* rutile GeO2 (space group P42/mnm), Hf on Ge's site next to a vacancy of Ge, in the lowest form on its migration path: HSE (remark: a rival form or path lies close; not checked against measurements) min eig(P_ij), elastic dipole tensor, q = -4, E_F − E_VBM = 0 (positive for expansion) 22.2 eV, middle principal elastic dipole moment at charge -4, Fermi level at VBM (sign convention: positive expands the crystal) 33.0 eV, P_1 in the -4 charge state for E_F = E_v (elastic dipole principal values ordered P_1 ≥ P_2 ≥ P_3, positive for dilatation of the crystal) 36.2 eV
* sapphire (aluminium oxide), Hf–La defect pair (Hf_Al–La_Al), most favourable atomic arrangement for each defect charge: HSE (remark: the supercell may bias an open shell's anisotropy; not checked against measurements) algebraically smallest eigenvalue of P_ij, the elastic dipole tensor, in the 0 charge state (positive if the crystal expands) 32.3 eV, intermediate eigenvalue of the elastic dipole tensor in charge state 0 (positive for lattice expansion) 57.5 eV, largest principal value of the elastic dipole tensor in charge state 0 (positive for lattice expansion) 57.5 eV
* alpha-quartz SiO2 (space group P3221), F on O's site next to Ge on Si's site, in its lowest form at each charge: r²SCAN (remark: the supercell may bias an open shell's anisotropy; not checked against measurements) algebraically smallest eigenvalue of P_ij, the elastic dipole tensor, in the 0 charge state (positive if the crystal expands) 2.5 eV, intermediate eigenvalue of the elastic dipole tensor in charge state 0 (positive for lattice expansion) 4.2 eV, largest principal value of the elastic dipole tensor in charge state 0 (positive for lattice expansion) 7.0 eV
* ordered Hf0.5Zr0.5O2 (space group Pc), C–Y defect pair (C_O–Y_Zr), ordered alloy, lowest-energy configuration for each charge state: r²SCAN (remark: the supercell may bias an open shell's anisotropy; not checked against measurements) min eig(P_ij), elastic dipole tensor, q = +2, E_F − E_VBM = 0 (positive for expansion) 10.2 eV, middle principal elastic dipole moment at charge +2, Fermi level at VBM (sign convention: positive expands the crystal) 16.0 eV, P_1 in the +2 charge state for E_F = E_v (elastic dipole principal values ordered P_1 ≥ P_2 ≥ P_3, positive for dilatation of the crystal) 22.8 eV
* GaN (gallium mononitride), As–Ca defect pair (As_N–Ca_Ga), most favourable atomic arrangement for each defect charge: DD-r²SCAN (remark: not checked against measurements) min eig(P_ij), elastic dipole tensor, q = +2, E_F − E_VBM = 0 (positive for expansion) 22.4 eV, middle principal elastic dipole moment at charge +2, Fermi level at VBM (sign convention: positive expands the crystal) 31.2 eV, P_1 in the +2 charge state for E_F = E_v (elastic dipole principal values ordered P_1 ≥ P_2 ≥ P_3, positive for dilatation of the crystal) 43.8 eV
* 3C-SiC (space group F-43m), Al on Si's site next to Al on Si's site, in its lowest form at each charge: DD-r²SCAN (remark: the pair may not be bound; not checked against measurements) min eig(P_ij), elastic dipole tensor, q = -2, E_F − E_VBM = 0 (positive for expansion) 11.0 eV, middle principal elastic dipole moment at charge -2, Fermi level at VBM (sign convention: positive expands the crystal) 11.8 eV, P_1 in the -2 charge state for E_F = E_v (elastic dipole principal values ordered P_1 ≥ P_2 ≥ P_3, positive for dilatation of the crystal) 12.1 eV
* CuAu-I ordered In0.5Ga0.5As, Os-for-Ga substitution, ordered alloy, lowest-energy configuration for each charge state: DD-r²SCAN (remark: not checked against measurements) min eig(P_ij), elastic dipole tensor, q = +1, E_F − E_VBM = 0 (positive for expansion) -2.3 eV, middle principal elastic dipole moment at charge +1, Fermi level at VBM (sign convention: positive expands the crystal) 0.0 eV, P_1 in the +1 charge state for E_F = E_v (elastic dipole principal values ordered P_1 ≥ P_2 ≥ P_3, positive for dilatation of the crystal) 0.0 eV
* rhombohedral LaAlO3 (space group R-3c), F on O's site next to Mg on Al's site, in its lowest form at each charge: DD-r²SCAN (remark: rough, as the host's stress is far from linear; the supercell may bias an open shell's anisotropy; not checked against measurements) min eig(P_ij), elastic dipole tensor, q = +2, E_F − E_VBM = 0 (positive for expansion) 4.7 eV, middle principal elastic dipole moment at charge +2, Fermi level at VBM (sign convention: positive expands the crystal) 11.8 eV, P_1 in the +2 charge state for E_F = E_v (elastic dipole principal values ordered P_1 ≥ P_2 ≥ P_3, positive for dilatation of the crystal) 18.1 eV
* Si (elemental silicon), Pt–H defect pair (Pt_Si–H_i), most favourable atomic arrangement for each defect charge: DD-r²SCAN algebraically smallest eigenvalue of P_ij, the elastic dipole tensor, in the 0 charge state (positive if the crystal expands) -5.8 eV, intermediate eigenvalue of the elastic dipole tensor in charge state 0 (positive for lattice expansion) 3.6 eV, largest principal value of the elastic dipole tensor in charge state 0 (positive for lattice expansion) 4.5 eV
* HfO2 (space group Pca21), Y on Hf's site next to interstitial H, in its lowest form at each charge: r²SCAN (remark: not checked against measurements) algebraically smallest eigenvalue of P_ij, the elastic dipole tensor, in the 0 charge state (positive if the crystal expands) 8.4 eV, intermediate eigenvalue of the elastic dipole tensor in charge state 0 (positive for lattice expansion) 11.8 eV, largest principal value of the elastic dipole tensor in charge state 0 (positive for lattice expansion) 13.4 eV
* bromellite (beryllium monoxide), Li–vacancy defect pair (Li_Be–V_O), most favourable atomic arrangement for each defect charge: r²SCAN (remark: not checked against measurements) algebraically smallest eigenvalue of P_ij, the elastic dipole tensor, in the 0 charge state (positive if the crystal expands) 4.8 eV, intermediate eigenvalue of the elastic dipole tensor in charge state 0 (positive for lattice expansion) 5.9 eV, largest principal value of the elastic dipole tensor in charge state 0 (positive for lattice expansion) 6.7 eV
* bixbyite In2O3 (space group Ia-3), interstitial Ni, in the lowest form on its migration path: HSE (remark: the supercell may bias an open shell's anisotropy; not checked against measurements) min eig(P_ij), elastic dipole tensor, q = +2, E_F − E_VBM = 0 (positive for expansion) 5.8 eV, middle principal elastic dipole moment at charge +2, Fermi level at VBM (sign convention: positive expands the crystal) 5.8 eV, P_1 in the +2 charge state for E_F = E_v (elastic dipole principal values ordered P_1 ≥ P_2 ≥ P_3, positive for dilatation of the crystal) 9.7 eV